Computed values

r2SCAN meta-GGA run on intermetallic Sr6PdNi (space group P-31c), substitutional Li impurity at the Pd site (Li(Pd)), substitution level 1/4 (remark: doubtful: the moment doesn't fit the electron count, so bands are partly filled on this k-mesh) finished: cell spin magnetic moment = 0.778 Bohr magnetons, maximum spin magnetic moment on a single atom = 0.178 Bohr magnetons
LDA+U run on mcbirneyite (Cu3V2O8), substitutional P impurity at the vanadium site (P(V)), substitution level 1/4 finished: cell spin magnetic moment = 6 Bohr magnetons, maximum spin magnetic moment on a single atom = 0.693 Bohr magnetons
N12 run on B-V2O5 (space group C2/c), substitutional Ni impurity at the vanadium site (Ni(V)), substitution level 1/8 finished: cell spin magnetic moment = 1.002 Bohr magnetons, maximum spin magnetic moment on a single atom = 0.803 Bohr magnetons
optB88-vdW run on delafossite CuAlO2 (space group R-3m), Re substituting for Cu, 1 in 16 finished: cell spin magnetic moment = 4 Bohr magnetons, maximum spin magnetic moment on a single atom = 2.778 Bohr magnetons